Calculations on O5STi [C2/c] with G₀W₀@r2SCAN yield a calculated Eg^dir (G0W0, no excitonic effects) of 4.87 eV.

Calculations on MgCdZn2S4 [I-4] (temperature: 300) with r2SCAN+rVV10 yield a lattice contribution to the c-axis thermal conductivity at 300 K from Boltzmann transport theory at the r2SCAN level of 8.99 W m-1 K-1.

Calculations on delafossite AgAlO2 [R-3m] with HSE06 (remark: or more) yield a smallest HSE06 direct gap between the first and second conduction bands near the band edge of 3 eV.

Calculations on O8Pb3Si [Immm] with HSE06 yield a calculated E_gap of 0.58 eV.

With r2SCAN, we obtain for MnO3Zr [R3c] a frequency of the lowest-lying optic mode at the zone centre of 133 cm⁻¹.

With r2SCAN, we obtain for Ir4Mg3U [P4/mmm] a modulus of rigidity of 51 GPa and a Young's modulus (Y) of 139 GPa.

With r2SCAN, we obtain for Cl6Li3Lu [C2] an enthalpy of formation of -2.27 eV per atom.

Calculations on Ba2Ir3O8 [C2/m] with HSE06 yield a calculated E_gap of 1.39 eV.